## Lu₃TaNb₂O₁₂ [C2/c]
r2SCAN results
compression modulus: 167 GPa

## Ba3SnO [Imma]
r2SCAN results
compression modulus: 40 GPa

## Y₆ZrN₇ [R-3]
r2SCAN results
compression modulus: 182 GPa

## V₄Mn₃Al [R3m], no spin
r2SCAN results
compression modulus: 225 GPa

## Ruddlesden–Popper Sr₄V₃O₁₀
r2SCAN results
compression modulus: 169 GPa

## NaGaGeSi₂As₂ [R3m]
r2SCAN+rVV10 results
compression modulus: 53 GPa

## Pd₂Au₃ [C2/m]
PBEsol results
compression modulus: 188 GPa

## Fe2TiO5 [P-1]
r2SCAN+U results
compression modulus: 192 GPa